formula & space group & system & functional & remark & surface energy [J/m2] \\
\hline
Si2C (100) & #44 & 9.7 Å thick & non-SCC DFTB (tight binding) & - & 1.61 \\
NiO & Fm-3m & (001) surface, 8.4 Å film & rigid-ion Morse (force field) & not the ground state & 1.11 \\